We ran PBEsol on Sc2Au2Zn3 (C2/m) (remark: without LO-TO splitting) and found that its top zone-centre optical mode is 228 cm⁻¹. We ran r2SCAN on substitutional Cl on the P site (Cl_P) in iron cobalt palladium phosphide FeCoPd₂P₂ (P4̄m2) (1-in-8 replacement) and found that its unit-cell parameter a is 3.615 Å, its lattice constant c is 5.825 Å, its mean dopant–neighbour distance over the 5 closest atoms is 2.255 Å and its change in average atomic volume is 1.347 %. When substitutional Ni on the Si site (Ni_Si) (site 3 of 3) in moissanite-6H (SiC) (1-in-24 replacement) is calculated with r2SCAN, the unit-cell parameter a is 3.078 Å, the lattice constant c is 15.16 Å, the mean dopant–neighbour distance over the 4 closest atoms is 1.957 Å and the change in average atomic volume is 0.344 %. We ran HSE06 on Cs2TiP2 (Ibam) and found that its calculated largest energy gap near the Fermi level is 1.031 eV and its calculated energy separation between the highest filled and lowest empty states is 1.031 eV. When the vanadium selenide V₅Se₈ (C2/m) is calculated with PBEsol+DMFT, the maximum dynamically screened moment of a d shell in the paramagnetic state is 2.084 μB and the largest equal-time local magnetic moment of any d shell is 2.502 μB. We ran PBEsol on intermetallic Mg₂CoIrSn₂ (P4̄m2) and found that its calculated band-gap energy is 0.00 eV. We ran r2SCAN on intermetallic CoPd₄Al₅ (P4/mmm) and found that its lowest ω_opt(Γ) (< 0 if imaginary) is 68.10 cm⁻¹. We ran LDA+U on Hf substituting for Y in YWO4 (C2/c) (1 in 4) and found that its mean density of states in a window of roughly ±0.4 eV centred on EF is 0.503 states/eV per atom.